Simulation summary

[r²SCAN+U+rVV10] Mn3In2Cl8 [C2/m]: volume = 27.3 Å³ per atom
[DFT-r2SCAN] Ca5Au4 [P21/c], (100) surface: work function = 3.22 eV
[DFT-r2SCAN] ScIrO4 [P21/c]: formation energy = -2.06 eV per atom
[DFT-r2SCAN] MgCoGe2 (112) [Cmcm], no spin: work function = 4.29 eV
[r²SCAN+U] Cu2NiTeO6 [I2_12_12_1]: largest atomic moment = 1.68 μB, magnetisation = 0.11 T, lead of parallel spins over the best other order = -10 meV per magnetic atom
[DFT-r2SCAN] Y2InSn3 [Cmmm]: bulk modulus = 63 GPa
[DFT-r2SCAN] Ta2Be3 (101) [Cmcm]: surface energy = 3.20 J/m²
[the study of doping limits (r²SCAN+rVV10, against HSE06's band edges)] ordered CdSe0.2S0.8 [R3m]: n-type doping limit below the conduction-band bottom = -0.73 eV, p-type doping limit above the valence-band top = -0.21 eV, lower doping limit = -0.73 eV
[r²SCANh] Zn8Ta7O24(AsO4) [Cm]: volume = 13.2 Å³ per atom
[r²SCAN+rVV10] DyBiSe3 (100) [Pnma]: surface energy = 0.39 J/m²
[DFT-HSE06] Mg4As2S [I-42d]: magnetic moment = 0.00 μB per atom
[DFT-r2SCAN] inverse Heusler Mn2CoSi [F-43m]: surface energy of the lowest termination of the easiest face = 1.90 J/m², work function of the lowest termination of the easiest face = 4.57 eV